Computed values

Va_V⁰ (6-fold site) in V11W2 intermetallic [R-3m, No. 166] (52-atom cell, W-rich) was studied in r2SCAN, where its E_f equals 2.4 eV.